Computed values

Calculations on the (101) surface of Ti3Ru2Au (P4/mmm) (11.6 Å film) with DFT (PBEsol) yield a specific surface energy of 2.4 J/m2.
With sX-LDA, we obtain for the (11-20) surface of SrPdTe (P-6m2) (9.2 Å film) a calculated bandgap energy of 1.0 eV.
Calculations on a $\mathrm{Mn_{Ti}}$ center in CoTiSi (P$\bar{6}$2m, no. 189) (doped with 16.7% manganese) with PBEsol+DMFT yield a maximum long-time d-shell magnetic moment in the paramagnetic phase of 2.030 Bohr magnetons and a highest instantaneous on-site magnetic moment of the d electrons of 2.656 Bohr magnetons.
With r2SCAN meta-GGA, we obtain for a (100) slab of SnInSr$_{2}$ (P2$_{1}$/m, no. 11) (film thickness 18.7 Å) a calculated bandgap energy of 0.0 eV.
Calculations on a sheet of MnPt3O8 with HSE06 hybrid DFT yield an E$_{vac}$ − E$_{CBM}$ of 5.5 eV.
Calculations on MnPbNa$_{2}$Br$_{6}$ (R3, no. 146) with vdW-DF2 yield a maximum site-projected spin moment of 4.373 Bohr magnetons.
Calculations on Ti3C (Immm) with HSE06 hybrid DFT yield a near-Fermi-level density of states (DOS, window half-width ≈ 0.4 eV) of 0.574 states/eV per atom.
With MACE-MPA-0 (machine-learned potential), we obtain for Y3Rh2Ag (P4/mmm) a bulk modulus of 81 GPa.